Calculated properties

formula	space group	method	remark	E_f [eV/atom]
AgCu2Ru5	#8	SOGGA	doubtful: it includes the strain energy of another functional's geometry	0.33
CCu4SSr	#187	SCAN	doubtful: it includes the strain energy of another functional's geometry	0.43
PbSn4Te5	#12	PET-OMat-S (machine-learned potential)	-	-0.32
AgAl2CuS3Te	#6	r²SCAN	-	-0.70
Fe6Ga2N	#225	MACE-MPA-0 (machine-learned potential)	-	-0.17
BCa2FO3	#167	HSE	-	-3.08
Ca2NdRuO6	Fm-3m	SOGGA11	doubtful	-1.87
Ac2OH4	R-3m	TM	-	-1.27
Sr4Ru2CoNiSi4	P1	r²SCAN	-	-0.56
GaLa2Ru2Si	#99	r²SCAN	-	-0.71
KCs3I4	Cmmm	GGA-PBEsol	-	-1.67
MgHg2S3	P-3m1	LAK	doubtful: it includes the strain energy of another functional's geometry	-0.39
InNi2Sn2	#156	GGA-PBEsol	-	-0.16
ScTaZr6	P-6m2	DFT-LDA	doubtful: it includes the strain energy of another functional's geometry	0.09
TaRhAu	I4mm	RPA@r2SCAN	-	-0.36
In4B2As5Sb	P3m1	SevenNet-0 (machine-learned potential)	-	0.17